Computed values

Ba2Cu2Al (Immm)
functional: DFT-r2SCAN
electrons per atom (filled shells, Ba 5p): 6.0
band centre from the Fermi level (filled shells, Ba 5p): -14.19 eV
electrons per atom (filled shells, Cu 3d): 9.8
band centre from the Fermi level (filled shells, Cu 3d): -3.01 eV
electrons per atom (filled shells, Al 3p): 3.2
band centre from the Fermi level (filled shells, Al 3p): -1.92 eV

Ba2Au4ZnSn3 (P-4m2)
functional: DFT-r2SCAN
nearest neighbours (Au–Sn): 2.73 Å
nearest neighbours (Au–Zn): 2.73 Å
nearest neighbours (Ba–Au): 3.63 Å

Rb2MnH6 (Fm-3m)
functional: DFT-r2SCAN
largest spin moment within a sphere: 2.39 μB

MgCdZn2O4 (I-42m)
functional: DFT-r2SCAN
hole mass (in the ab plane): 2.1 m_e
hole mass (along c): 1.3 m_e